Calculated properties

C32H28F6N8O4Zn [#2] by r²SCAN+rVV10 => energy above hull 280 meV/atom, cohesive energy 4.99 eV/atom, density 1.67 g/cm³